Computed values

[DFT-r2SCAN] Ca8Bi5S (space group #82), Pb_Bi (site 1 of 2), 1/10 substitution: density of electronic states g(E) within roughly 0.4 eV on either side of the Fermi level = 0.346 states/eV per atom
[vdW-DF-cx] CaTlI3 (space group #11), two-dimensional structure, 1L: electron affinity χ = 2.5 eV
[DFT-PBEsol] Pd9AgZn2 (space group #123), Ag_Pd[0] (site 2 of 4), calculated in a cell of 48 atoms: density of electronic states g(E) within roughly 0.4 eV on either side of the Fermi level = 0.842 states/eV per atom
[optPBE-vdW] V2Ni13 (space group #2): density of electronic states g(E) within roughly 0.4 eV on either side of the Fermi level = 1.311 states/eV per atom
[DFT-HSE06] G-phase MnAl12, Ga_Al, 1/24 substitution: density of electronic states g(E) within roughly 0.4 eV on either side of the Fermi level = 0.235 states/eV per atom
[HISS] ScSnF5 (space group #15), V_Sn[0], calculated in a cell of 28 atoms: theoretical widest gap in the density of states around E_F = 4.427 eV, theoretical HOMO-LUMO energy gap ΔE_HL = 4.427 eV
[PBEsol+DMFT] Mg4CuO5 (space group #139), Li_Cu, 1/5 substitution: largest screened d-shell local moment in the paramagnetic phase = 0.822 μB, max. d-shell μ_inst = 0.992 μB
[DFT-r2SCAN] SrHfO3 (space group #63): cell length a = 8.130 Å, b-axis length = 8.225 Å, c lattice constant = 8.184 Å
[DFT-HSE06] (10-10) CdCo2F6 surface (space group #162), film 17.9 angstroms in thickness: net magnetization = 0.7 μ_B/atom
[DFT-r2SCAN] Zr2InN (space group R-3m): formation energy = -1.2 eV atom⁻¹
[DFT-PBEsol] Ca2Au2Cu (space group #71): density of electronic states g(E) within roughly 0.2 eV on either side of the Fermi level = 0.410 states/eV per atom
[SOGGA] Ta2NbSi2 (space group #127), Sc_Nb, 1/6 substitution: density of electronic states g(E) within roughly 0.4 eV on either side of the Fermi level = 0.510 states/eV per atom
[HSEsol] Co3Pd4Ni (space group #187), Ag_Pd (site 2 of 2), doped with 25% silver: density of electronic states g(E) within roughly 0.4 eV on either side of the Fermi level = 0.370 states/eV per atom, spin polarisation in the vicinity of the Fermi level = -35.34 %, total spin magnetic moment of the cell = 7.883 μB, maximum spin magnetic moment on a single atom = 2.252 μB
[BLYP] Ga2Al4N5P (space group #156), P_Al[0] (site 4 of 4), calculated in a cell of 36 atoms: density of electronic states g(E) within roughly 0.4 eV on either side of the Fermi level = 0.060 states/eV per atom
[DFT-r2SCAN] ZrTi2Ir2RhIn3 (space group Amm2): theoretical density = 10.71 g/cm^3, mean distance to the closest neighbouring atom = 2.697 Å, cell length a = 3.128 Å, b-axis length = 13.44 Å, c lattice constant = 7.513 Å, mean separation ⟨d⟩ between zirconium and its 13 closest neighbors = 3.011 Å
[DFT-r2SCAN] WNbSi2P2 (space group #99): density of electronic states g(E) within roughly 0.4 eV on either side of the Fermi level = 0.281 states/eV per atom